* Ti-Sn compound Ti₁₀Sn₇ [P3̄1m], zirconium-for-titanium substitution (14-fold site), 1 of 20 replaced: r2SCAN ΔE_sub -0.14 eV
* TiVO4 [P-1], N substituting for O (site 3 of 4), 1 in 24: r2SCAN lattice parameter a 3.731 Å, unit-cell parameter b 6.345 Å, unit-cell edge length c 6.446 Å, average bond length at the dopant site (4 nearest neighbors) 2.060 Å, volumetric strain based on volume per atom -0.365 %
* Ba₂MgAl₂As₄ (barium magnesium aluminum arsenide) [C2/m]: MACE-MPA-0 (machine-learned potential) (remark: without LO-TO splitting) highest-frequency Γ mode without LO–TO splitting 331 cm-1
* Pt-Ni-Cu compound Pt₅NiCu₆ [Immm], neutral vacancy on the platinum sublattice (site 3 of 3), 36-atom cell, μi = μi(pure element): MS-PBEl (remark: doubtful: it includes the strain energy of another functional's geometry) formation energy E_f 1.75 eV
* Cs5Nb2S4Cl9 [Immm], Te substituting for Cl (site 2 of 3), 1 in 18: PBEsol net μ_spin per cell 1 μB, largest atomic spin magnetic moment 0.265 μB
* ordered Sn₀.₁₂₅Ge₀.₈₇₅ [Imm2], neutral vacancy on the tin sublattice, 32-atom simulation cell, Ge-rich chemical potentials: HSE06 (remark: doubtful: it includes the strain energy of another functional's geometry) formation energy E_f 2.99 eV
* ZrWSi (zirconium tungsten silicide) [Pnma], (100) slab, 10.4-Å-thick slab: HSE06 computed bandgap energy 0.00 eV
* Ta₂W₃Si₁₀ (tantalum tungsten silicide) [C2/m]: WC computed bandgap energy 0.00 eV